Within transition-state theory on r2SCAN+rVV10, the reaction N-H* + SiH3Me → N-SiH2Me* + H2 (SiH3Me = methylsilane) on NH2/NH-terminated amorphous Si3N4 (4.3 NH2/nm², 4.3 NH/nm²) (10 Pa gas pressure, 1.16 nm² cell) (remark: not checked against measurements; its edge-sharing tetrahedra may be unusually reactive; one patch of a glass that a learned potential made; the slab has a lower form) is found to have a log10 of the product desorption prefactor in s⁻¹ (250 °C) of 12.6 and a log10 of the desorption rate constant of the gaseous product in s⁻¹ at 250 °C of 12.7.